DFT results

ScAuCo4 (F-43m) was studied in HISS, where its calculated band gap equals 0.0 eV. Sr2CN2F2 (P-3m1) (-0.5% uniaxial strain along [1-100]) was studied in r²SCAN, where its calculated band gap equals 4.1 eV.